First-principles data

rhombohedral Sc2MoAl3 (space group R-3m) by PET-OMat-S (machine-learned potential) → stiffness matrix element C44 64.51 GPa, Voigt-Reuss-Hill Poisson ratio ν_VRH 0.253, polycrystalline longitudinal sound velocity 6.684 km/s, isotropic aggregate VS 3.844 km/s, Debye temperature ΘD from the average sound velocity 482.9 K
tetragonal Zr4Au (space group I4/mmm) by LDA → density of states N(E) averaged over approximately EF ± 0.2 eV 0.925 states/eV per atom
monoclinic AuBi3O6 (space group P2/m) by DSH → theoretical smallest direct gap 3.011 eV
trigonal TiPt2S2Se4 (space group P3m1) by optB88-vdW → density of states N(E) averaged over approximately EF ± 0.2 eV 0.189 states/eV per atom